1. Y4Bi2SbAs in P2/m: hybrid DFT (HSE06) theoretical band gap with spin-orbit coupling 0.00 eV
2. tetragonal SrIrCuSi2 in I-4m2: DFT (r2SCAN) theoretical band gap with spin-orbit coupling 0.00 eV
3. tetragonal Y5Te in P4/mmm: DFT (r2SCAN) theoretical band gap with spin-orbit coupling 0.00 eV
4. tetragonal SrPtGeSi2 in I4mm: DFT (r2SCAN) theoretical band gap with spin-orbit coupling 0.00 eV
5. tetragonal WPdPt6 in P4/mmm: DFT (r2SCAN) theoretical band gap with spin-orbit coupling 0.00 eV
6. monoclinic K2USe3 in C2/m: r²SCAN+rVV10 theoretical band gap with spin-orbit coupling 0.12 eV
7. RbKBiO3 in C2/c: hybrid DFT (HSE06) theoretical band gap with spin-orbit coupling 0.00 eV
8. Ba3Hg2P4 in C2/m: hybrid DFT (HSE06) theoretical band gap with spin-orbit coupling 0.00 eV
9. trigonal SmPuSbI2 in P3m1: r²SCAN+rVV10 (remark: 4f levels left out) theoretical band gap with spin-orbit coupling 0.00 eV
10. orthorhombic CaLaIrCu in Amm2: DFT (r2SCAN) theoretical band gap with spin-orbit coupling 0.00 eV
11. tetragonal CaNi2Sn2 in I4/mmm: DFT (r2SCAN) theoretical band gap with spin-orbit coupling 0.00 eV
12. hexagonal CaRh6Sn3Si in P-6m2: DFT (r2SCAN) theoretical band gap with spin-orbit coupling 0.00 eV
13. orthorhombic Y6Pt2Sn in Immm: DFT (r2SCAN) theoretical band gap with spin-orbit coupling 0.00 eV
14. PtCrRhO6 in P-31c: DFT (r2SCAN) theoretical band gap with spin-orbit coupling 0.00 eV
15. Rb2K2Hg2O in C2/m: hybrid DFT (HSE06) theoretical band gap with spin-orbit coupling 0.00 eV
16. tetragonal SrRhIrP2 in I-4m2: DFT (r2SCAN) theoretical band gap with spin-orbit coupling 0.00 eV
17. tetragonal MgAu2Zn in P4/mmm: DFT (r2SCAN) theoretical band gap with spin-orbit coupling 0.00 eV
18. orthorhombic Pd3Bi2P in Cmcm: DFT (r2SCAN) theoretical band gap with spin-orbit coupling 0.00 eV
19. BiPdSe in P213: hybrid DFT (HSE06) theoretical band gap with spin-orbit coupling 0.00 eV [observed: band gap = 0 eV (a metal, no gap)]
20. Pd8Cu2Sb in C2/m: DFT (r2SCAN) theoretical band gap with spin-orbit coupling 0.00 eV
21. cubic Ta6PdAu in Pm-3: DFT (r2SCAN) theoretical band gap with spin-orbit coupling 0.00 eV
22. tetragonal Ti2CoIr in P4/mmm: DFT (r2SCAN) theoretical band gap with spin-orbit coupling 0.00 eV
23. rhombohedral Y2PtSe in R3m: hybrid DFT (HSE06) theoretical band gap with spin-orbit coupling 0.00 eV
24. Ba3PtAg in Cmmm: DFT (r2SCAN) theoretical band gap with spin-orbit coupling 0.00 eV
25. HfZr3W8 in R3m: DFT (r2SCAN) theoretical band gap with spin-orbit coupling 0.00 eV
26. orthorhombic ZrRuIrZn in Pmmm: DFT (r2SCAN) theoretical band gap with spin-orbit coupling 0.00 eV
27. tetragonal HfPt8 in I4/mmm: DFT (r2SCAN) theoretical band gap with spin-orbit coupling 0.00 eV
28. tetragonal CsOsRhP2 in I-4m2: DFT (r2SCAN) theoretical band gap with spin-orbit coupling 0.00 eV
29. monoclinic InTe2Se in P21/m: hybrid DFT (HSE06) theoretical band gap with spin-orbit coupling 0.00 eV
30. monoclinic Sn3TeSe6 in P21/m: r²SCAN+rVV10 theoretical band gap with spin-orbit coupling 0.00 eV
31. orthorhombic VWAsP in Pmn21: DFT (r2SCAN) theoretical band gap with spin-orbit coupling 0.00 eV
32. InSnSbS in R3m: r²SCAN+rVV10 theoretical band gap with spin-orbit coupling 0.00 eV